Mg2HfGa5 (P-1), neutral Ga interstitial, 32-atom cell by OFR2 (remark: doubtful) => density of states within about 0.4 eV of the Fermi energy 0.346 states/eV per atom
monoclinic SnGe6S3Te4 (Cm), neutral missing S atom (V_S) (next to 3 Ge), supercell size: 28 atoms, reference: pure elements by r²SCAN (remark: doubtful: it includes the strain energy of another functional's geometry) => ΔEf 1.55 eV
orthorhombic GaInN2 (Amm2), neutral missing Ga atom (V_Ga) (site 2 of 2), 32-atom supercell by GGA-PBEsol => net magnetic moment of the simulation cell (spin only) 2.986 Bohr magnetons, largest on-site spin moment 0.511 Bohr magnetons
Heusler GaCo2Nb, Cd-for-Ga substitution (Cd_Ga), substituted fraction x = 1/8 by GGA-PBEsol => density of states within about 0.4 eV of the Fermi energy 0.521 states/eV per atom, spin polarization P close to the Fermi level 21.61 %, net magnetic moment of the simulation cell (spin only) 14.98 Bohr magnetons, largest on-site spin moment 0.967 Bohr magnetons
Ni3GeTe2 (P63/mmc), sheet, 1 layer by r²SCAN+D3(BJ) => density of states within about 0.2 eV of the Fermi energy 0.539 states/eV per atom
Mg3Zn5S8 (P3m1), P substituting for S (site 5 of 8), 1 in 24 by HSE06 => calculated widest band gap in the vicinity of the Fermi level 2.449 eV, calculated energy of the lowest unoccupied state relative to the highest occupied state 0.000 eV, net magnetic moment of the simulation cell (spin only) 1 Bohr magnetons, largest on-site spin moment 0.321 Bohr magnetons
TaRh (P2/m), (001) surface, 4.5 Å film by r²SCAN => E_surf 2.24 J m-2
rhombohedral In3RhCa2 (R-3m), Sr-for-Ca substitution (Sr_Ca), substituted fraction x = 1/8 by MACE-MPA-0 (machine-learned potential) => substitution energy E_sub 0.17 eV
UHg2 (P6/mmm), (11-20) surface, 7.6 Å film by GGA-PBEsol => mean nearest-neighbour distance 2.950 Å, z_max − z_min of the slab's atomic positions 5.340 Å, smallest interatomic separation 2.950 Å
trigonal InCdRbCl6(11-20) slab (P312), 10.0 Å thick by r²SCAN => calculated lowest direct band-gap energy E_dir 3.748 eV
rhombohedral Fe3Te8 (R-3), Cr-for-Fe substitution (Cr_Fe), substituted fraction x = 1/9 by GGA-PBEsol => density of states within about 0.4 eV of the Fermi energy 0.700 states/eV per atom, spin polarization P close to the Fermi level -26.91 %, net magnetic moment of the simulation cell (spin only) 7.139 Bohr magnetons, largest on-site spin moment 2.756 Bohr magnetons
ZrP (R3m), S substituting for P (site 2 of 2), 1 in 14 by HSE06 => density of states within about 0.4 eV of the Fermi energy 0.247 states/eV per atom